We ran MN12-SX on hexagonal PdYP in P63/mmc (with the lattice vectors of LaPdP) and found that its calculated electronic band gap is 0.00 eV. When tetragonal ordered AlAs0.4Sb0.6 in I-4m2 (with the lattice vectors of Ga5As2Sb3) is calculated with HSE06, the calculated electronic band gap is 1.66 eV. When Mn2C in Pnnm is calculated with PBEsol+SOC, the calculated electronic band gap is 0.00 eV. When tetragonal Al3NiRu2 in P4/mmm (with the lattice vectors of Ru2RhAl3) is calculated with PBEsol+DMFT, the calculated electronic band gap is 0.00 eV. When LiFeO2 in P2/c is calculated with r²SCANh, the calculated electronic band gap is 2.83 eV. When SrZnOTe in P63mc is calculated with DD-RSH-CAM, the calculated electronic band gap is 3.29 eV. We ran r²SCAN+SOC on trigonal AlIn2As2Sb in P3m1 and found that its calculated electronic band gap is 0.00 eV. We ran HSE03 on rhombohedral In5B2AsSb6 in R3m and found that its calculated electronic band gap is 0.00 eV. We ran r2SCAN on Li3SbSe2Te2 in Cmm2 and found that its calculated electronic band gap is 1.31 eV. We ran HSE12s+SOC on TiZn2Ga in P4/mmm and found that its calculated electronic band gap is 0.00 eV. We ran rSCAN on tetragonal Al3BN2P2 in P-4m2 and found that its calculated electronic band gap is 0.72 eV. We ran r2SCAN on hexagonal Ag3Mg2Ba in P6/mmm and found that its calculated electronic band gap is 0.00 eV.